{"compound": "Mg2HgTe3", "space_group": "Imm2", "method": "r2SCAN+rVV10", "net moment [μB/atom]": 0.00}
{"compound": "NaGaP", "space_group": "C2/m", "method": "the study of doping limits (r2SCAN, against HSE06's band edges)", "n-type doping limit below the conduction-band bottom [eV]": 0.95}